Within optB88-vdW, ZrSnPt<sub>3</sub>Se<sub>10</sub> (P3m1) is found to have a density of states within about 0.4 eV of the Fermi energy of 0.172 states/eV per atom.
Experimentally, Sr2FeMoO6 (I4/m) has a saturation moment per atom of 0.39 μB (double perovskite, highly B-site ordered sample, highest value obtained). double perovskite strontium iron molybdate (I4/m) was studied in HSE06, where its magnetic moment equals 0.4 μB per atom.
Within PBEsol, substitutional K on the Sr site in SrCa<sub>2</sub>Ga<sub>2</sub> (P4/mbm) (site fraction 1/6) is found to have a substitution energy E<sub>sub</sub> of 0.8 eV.
The (001) surface of TaNbWMo3 (P21/m) (8.5 Å film) was studied in PBEsol, where its density of states within about 0.2 eV of the Fermi energy equals 0.934 states/eV per atom.
Substitutional Ti on the In site in chalcopyrite copper indium ditelluride (site fraction 1/10) was studied in r2SCAN+D3(BJ)-ATM, where its total spin magnetic moment of the cell equals 1 μB and its maximum local spin moment equals 0.965 μB.
Within MACE-MPA-0 (machine-learned potential), substitutional vanadium on the Nb site in 2H-niobium disulphide (site fraction 1/8) (remark: doubtful: it includes the strain energy of another functional's geometry) is found to have a substitution energy E<sub>sub</sub> of 0.8 eV.
Ti4GaSn (P-6m2) was studied in TM, where its density of states within about 0.2 eV of the Fermi energy equals 0.986 states/eV per atom.
Within HSE06, a (101)-oriented surface of CaAu<sub>4</sub>Ag<sub>2</sub> (I4/mmm) (12.8 Å thick film) is found to have an electron work function of 4.5 eV.
Substitutional As on the P site in Mg<sub>3</sub>Pb<sub>3</sub>P<sub>2</sub>TeO<sub>14</sub> (P321) (site fraction 1/4) was studied in PBEsol, where its substitution energy E<sub>sub</sub> equals 3.9 eV.
Within PBEsol, substitutional Sn on the Ta site in copper(II) tantalate (Immm) (site fraction 1/8) is found to have a substitution energy E<sub>sub</sub> of 5.6 eV.
Within HISS+SOC, the (100) surface of Rh2In2Sn (P4/mbm) (10.6 Å film) (remark: doubtful: it includes the strain energy of another functional's geometry) is found to have a surface energy per unit area of 1.4 J m-2.
A neutral Y antisite on the Zn site in Y<sub>3</sub>ZnGa<sub>2</sub> (P-3m1) (supercell size: 36 atoms, reference: pure elements) was studied in HSE06 (remark: doubtful: it includes the strain energy of another functional's geometry), where its energy of formation equals 1.8 eV.
Within optB86b-vdW+U, substitutional Co on the Cu site in Sr<sub>2</sub>Cu<sub>2</sub>HfSe<sub>5</sub> (C2/m) (doped with 25% cobalt) is found to have a total spin magnetic moment of the cell of 2.001 μB and a maximum local spin moment of 1.937 μB.
Within HSE06, a neutral H interstitial in Sr<sub>2</sub>Zn<sub>3</sub>Ga<sub>5</sub> (P-4m2) (supercell size: 30 atoms, reference: pure elements) (remark: doubtful: it includes the strain energy of another functional's geometry) is found to have an energy of formation of 0.0 eV.
Within r2SCAN+rVV10, a (010)-oriented surface of ZrCoGe (Pnma) (7.8 Å thick film) is found to have a calculated band-gap energy of 0.0 eV.
Substitutional Ag on the Cu site in CoCuF<sub>6</sub> (C2/m) (site fraction 1/4) was studied in r2SCAN (remark: doubtful: it includes the strain energy of another functional's geometry), where its substitution energy E<sub>sub</sub> equals 1.9 eV.
Co2Pt3Cu (P4/mmm) was studied in SevenNet-l3i5 (machine-learned potential), where its bulk modulus K equals 197 GPa.
TiCo<sub>4</sub>Ni<sub>4</sub> (I4/mmm) was studied in EAM (force field), where its Voigt–Reuss–Hill shear modulus equals 65.79 GPa, its VRH Young's modulus equals 174.2 GPa, its elastic stiffness constant C<sub>11</sub> equals 274.2 GPa, its elastic stiffness constant C<sub>12</sub> equals 76.35 GPa, its elastic stiffness constant C<sub>13</sub> equals 141.7 GPa and its elastic stiffness constant C<sub>33</sub> equals 217.6 GPa.
A film, in (110) orientation, of CaMgYZn (approx. thickness 10 Å, Li instead of the outermost Ca) was studied in vdW-DF3-opt1, where its density of states within about 0.2 eV of the Fermi energy equals 0.826 states/eV per atom.
Within PBEsol, double perovskite Ba<sub>2</sub>EuNbO<sub>6</sub> (I4/m) is found to have a density of states within about 0.4 eV of the Fermi energy of 0.657 states/eV per atom, an electron spin polarization in an energy window around E<sub>F</sub> of 100 % and a maximum local spin moment of 6.004 μB.
Within mTASK, a (110)-oriented surface of monoclinic aluminium niobate (7.2 Å thick film) is found to have a calculated lowest direct bandgap of 5.100 eV.
Within DD-RSH-CAM, substitutional Te on the Se site in ordered Mg<sub>0.25</sub>Zn<sub>0.75</sub>Se (P-43m) (site fraction 1/16) is found to have a calculated largest spacing between adjacent energy levels near the Fermi level of 3.093 eV and a calculated E<sub>LUMO</sub> − E<sub>HOMO</sub> of 3.093 eV.
A neutral Ag vacancy (next to 4 Ag and 8 Au) in Au<sub>7</sub>Ag<sub>5</sub> (C2/m) (36-site supercell, μ_Au at the Au-rich limit) was studied in r2SCAN, where its energy of formation equals 0.6 eV.
Within PBEsol, La<sub>3</sub>Pd (Pnma) is found to have a density of states within about 0.4 eV of the Fermi energy of 1.254 states/eV per atom, a Voigt–Reuss–Hill shear modulus of 15.69 GPa, a VRH Young's modulus of 41.45 GPa, a ν (Hill average) of 0.321, a longitudinal wave speed c<sub>L</sub> in a polycrystal of 2.876 km/s and a polycrystalline transverse sound velocity of 1.476 km/s.
Within PBEsol, a neutral Cd vacancy (site 2 of 3) in Mg<sub>3</sub>Cd<sub>3</sub>Se<sub>4</sub>Te<sub>2</sub> (P1) (24-atom host supercell) (remark: doubtful: the moment doesn't fit the electron count, so bands are partly filled on this k-mesh) is found to have a total spin magnetic moment of the cell of 1.007 μB and a maximum local spin moment of 0.161 μB.
Within HISS, a neutral Hf antisite on the Mn site in MgMnHfSe<sub>4</sub> (Imma) (28-atom host supercell) is found to have a total spin magnetic moment of the cell of 5.381 μB and a maximum local spin moment of 4.589 μB.
The (100) surface of Ca2CuF8 (C2/m) (4.4 Å film) was studied in GAM, where its IP equals 6.5 eV.
Substitutional Br on the Se site (next to 2 Ge and 1 Sn) in a sheet of ordered Sn<sub>0.5</sub>Ge<sub>0.5</sub>Se (site fraction 1/16) was studied in HSE06 (remark: doubtful: it relaxed to a cell whose proportions differ from the given one's by over 8%), where its substitution energy E<sub>sub</sub> equals 0.9 eV.
Within LDA, a (010)-oriented surface of Rb<sub>2</sub>CdZn<sub>2</sub>S<sub>4</sub> (C2/m) (5.8 Å thick film) (remark: doubtful: it includes the strain energy of another functional's geometry) is found to have a surface energy per unit area of 0.7 J m-2.
CaMgAgInSe4 (I-4) was studied in PET-MAD-S 1.6 (machine-learned potential), where its bulk modulus K equals 43 GPa.
Within HSE06, the (11-20) surface of CaYPt4In2 (P-6m2) (9.1 Å film) is found to have a calculated band-gap energy of 0.0 eV.
A neutral Os vacancy in caesium hexachloroosmate(IV) (Fm-3m) (supercell size: 36 atoms, reference: pure elements) was studied in PET-OMat-S (machine-learned potential), where its energy of formation equals 4.5 eV.